| Compound | Theory | Remark | Energy per atom referenced to the P31c structure [meV/atom] |
|---|---|---|---|
| willemite-II silicon nitride | r2SCAN meta-GGA | doubtful: it includes the strain energy of another functional's geometry | 95.89 |
| phenacite-type germanium nitride | DFT (PBE) | - | 2.68 |